Calculated properties

thermal ALD of iridium on (100)-oriented iridium by sequential exposure to (C5H5)Ir(cod) and H₂O, doses: 10 Pa for 2 s then 100 Pa for 10 s, with 5 s purges, cod: 1,5-cyclooctadiene by a mean-field microkinetic model on r2SCAN+rVV10//rev-vdW-DF2 (worse than guessing on published processes) (remark: this model missed its lab check; the model has no sink for the precursor's carbon, so any that stays limits growth; self-limited growth) → net growth per cycle of iridium at a deposition temperature of 300 °C 1.7 atoms/nm², net growth per cycle of iridium at a deposition temperature of 400 °C 1.7 atoms/nm²